Simulation summary

DFT (PBE) gives the (11-20) surface plane of InAlCO (space group P3m1) (t_film = 8.5 Å) an electronic density of states near the Fermi level (within about 0.2 eV) of 0.151 states/eV per atom. DFT (PBE) predicts that the (11-20) surface plane of WMo6 (space group R-3) (t_film = 5.9 Å) has an electronic density of states near the Fermi level (within about 0.2 eV) of 1.043 states/eV per atom.